DFT results

* Ru(0001) with one fcc-bound H atom per top-layer Ru atom, surface Ru atom (bonded to 2 H and 9 Ru, and to N of the adsorbate; 0.1 Å above the adsorbate-free surface's top heavy atom; one of 3 alike) beside reacted atomic N (turned into NH (with H from the slab, on Ru)), surface coverage 0.99 nm⁻²: r2SCAN+rVV10 (remark: other products may be lower) bond distance R(Ru–H) 1.85 Å, Ru-Ru bond length (min) 2.61 Å, largest bond length d(Ru–Ru) 2.75 Å, surface–adsorbate Ru–N bond length 2.00 Å
* clean RuAl(110) surface, surface Ru atom (bonded to H, 6 Al and 4 Ru; 0.1 Å above the adsorbate-free surface's top heavy atom) beside intact adsorbed Pt(MeCp)Me3, surface coverage 1.00 nm⁻²: r2SCAN+rVV10 (remark: partly dissociated, with a bond stretched by over 18%; at best metastable, as a reacted form is lower) bond distance R(Ru–H) 2.07 Å, shortest Ru–Al bond 2.54 Å, maximum Ru–Al bond length 2.60 Å, Ru-Ru bond length (min) 2.89 Å, largest bond length d(Ru–Ru) 3.10 Å